formula & space group & case & functional & remark & overall reaction energy per atom removed [eV] \\
\hline
clean CaO(100) & - & reaction Ca* + 2 HCl(g) + 2 CO(g) → Ca vacancy holding 2 H + CaCl2(CO)2(g) at a top Ca atom (originally bonded to 5 O), in-plane supercell area: 1.37 nm2 & r2SCAN+rVV10 & not checked against measurements & -0.70 \\
bulk AlF3 & R-3c & etch reaction AlF3(s) + iPrOH(g) → AlF2(OiPr)(g) + HF(g) & ωB97M-V//r2SCAN+rVV10 & only r2SCAN+rVV10 has a lab check's verdict & 3.70 \\
MnCl2(10-14) facet & - & reaction Mn* + 2 Cl* + 2 NH3(g) → Mn vacancy + Mn(NH2)2(g) + 2 HCl(g) at a top Mn atom (originally bonded to 5 Cl), in-plane supercell area: 1.58 nm2 & HSE06-D3(BJ)//r2SCAN+rVV10 & r2SCAN+rVV10 missed its lab check on which materials etch & 5.80 \\
solid SnF4 & I4/mmm & etch reaction SnF4(s) + 4 H2(g) → SnH4(g) + 4 HF(g) & RPBE//r2SCAN+rVV10 & only r2SCAN+rVV10 has a lab check's verdict & 1.49 \\
fluorinated m-HfO2(-111) with 18.3 F/nm² & - & reaction Hf* + 4 F* + 2 SiBr4(g) → Hf vacancy + HfF2Br2(g) + 2 SiFBr3(g) at a top Hf atom (originally bonded to 6 F; already out on the surface, 6.3 Å from its lattice site), rebuilt surface geometry, in-plane cell area 1.31 nm² & RPBE//r2SCAN+rVV10 & r2SCAN+rVV10 missed its lab check on which materials etch; the surface has many rebuilt forms, and lower ones may exist; the surface is metastable, as it has a lower form & 0.43 \\
LaCl3(10-10) & - & reaction La* + 3 Cl* + 2 HCOOH(g) → La vacancy + LaCl(HCOO)2(g) + 2 HCl(g) at a top La atom (originally bonded to 8 Cl), 1.96 nm² cell & ωB97M-V//r2SCAN+rVV10 & r2SCAN+rVV10 missed its lab check on which materials etch & 5.01 \\
amorphous ZrF4 & - & reaction Zr* + 4 F* + 4 Zn(C2H5)2(g) → Zr vacancy + Zr(C2H5)4(g) + 4 ZnF(C2H5)(g) at a top Zr atom (originally bonded to 6 F), 1.39 nm² cell & HSE06-D3(BJ)//r2SCAN+rVV10 & r2SCAN+rVV10 missed its lab check on which materials etch; one site of one small amorphous model & 7.71 \\
ZnF2 (110) with one ZnF2 unit added & - & reaction Zn* + 2 F* + CH3OH(g) → ZnF(OCH3)(g) + HF(g) at the added Zn atom (originally bonded to 5 F), in-plane supercell area: 1.65 nm2 & ωB97M-V//r2SCAN+rVV10 & r2SCAN+rVV10 missed its lab check on which materials etch & 2.79 \\
solid BaF2 & Fm-3m & etch reaction BaF2(s) + 2 CH4(g) → Ba(CH3)2(g) + 2 HF(g) & r2SCAN+rVV10 & - & 9.86 \\
LiF(100) facet & - & reaction Li* + F* + CH3COOH(g) → Li vacancy + Li(CH3COO)(g) + HF(g) at a top Li atom (originally bonded to 5 F), in-plane supercell area: 1.18 nm2 & HSE06-D3(BJ)//r2SCAN+rVV10 & r2SCAN+rVV10 missed its lab check on which materials etch & 3.81 \\
fluorinated rutile SnO2 (110) facet with 9.3 × 10¹⁴ F atoms/cm² & - & reaction Sn* + 4 F* + 3 Hacnac(g) → Sn vacancy + SnF(acnac)3(g) + 3 HF(g) (acnac = 4-iminopent-2-en-2-olate) at a top Sn atom (originally bonded to 5 O and 1 F), in-plane supercell area: 1.29 nm2 & ωB97M-V//r2SCAN+rVV10 & r2SCAN+rVV10 missed its lab check on which materials etch; sensitive to the slab's thickness & 5.66 \\
solid MgF2 & P42/mnm & etch reaction MgF2(s) + 2 CH3SH(g) → Mg(SCH3)2(g) + 2 HF(g) & rev-vdW-DF2//r2SCAN+rVV10 & only r2SCAN+rVV10 has a lab check's verdict & 5.25 \\